crystal & case & method & remark & log10(R_Ru(0001)/R_Si3N4) for uptake at 150 °C & log10(R_Ru(0001)/R_Si3N4) for uptake at 250 °C & log10(R_Ru(0001)/R_Si3N4) for uptake at 350 °C \\
\hline
bare Ru(0001) versus amorphous Si3N4 with 4.3 NH2 and 4.3 NH per nm² & initial uptake of bis(2,4-dimethylpentadienyl)ruthenium after the inhibitor bis(dimethylamino)dimethylsilane (100 Pa; a layer with a one-molecule gap in each cell wherever it stays), precursor at 10 Pa & transition-state theory on optB88-vdW//r²SCAN+rVV10 (no better than guessing on published processes) & r2SCAN+rVV10 missed its lab check on sticking probabilities; first steps on ideal surfaces, not a film's selectivity; one patch of a glass that a learned potential made; the slab has a lower form; this approach missed its lab check on selectivity; uptake on Ru(0001) may be too high & 10.4 & 7.9 & 6.0 \\